Crystal  Symmetry  System  Functional  Result
monoclinic AuSbSn₂  C2/m  -  DFT-r2SCAN  unit cell dimension a 7.296 Å; b-axis lattice constant 4.193 Å; unit cell dimension c 7.166 Å; ρ 8.952 g/cm3; average nearest-neighbor distance 2.908 Å; average distance from Sb to its 6 nearest neighbors 3.054 Å
orthorhombic La₂S₂Te  Immm  -  DFT-r2SCAN  unit cell dimension a 4.513 Å; b-axis lattice constant 5.524 Å; unit cell dimension c 14.52 Å; ρ 4.307 g/cm3; average nearest-neighbor distance 2.947 Å; average distance from Te to its 4 nearest neighbors 3.258 Å
tetragonal PbSiSn₂  I4̄2d  -2% axial strain in the [110] direction  DFT-r2SCAN  unit cell dimension a 6.332 Å; unit cell dimension c 12.75 Å; ρ 6.146 g/cm3; average nearest-neighbor distance 2.680 Å; minimum first-shell coordination distance d_min of Sn 2.612 Å; longest Sn–X distance (X = first-shell neighbor) 2.901 Å
monoclinic Cl₂HgSb₂Se₂  C2/m  biaxially strained by +2.4% in the (001) plane  DFT-r2SCAN  unit cell dimension a 15.20 Å; b-axis lattice constant 4.065 Å; unit cell dimension c 7.156 Å; ρ 5.280 g/cm3; average nearest-neighbor distance 2.794 Å; minimum first-shell coordination distance d_min of Se 2.637 Å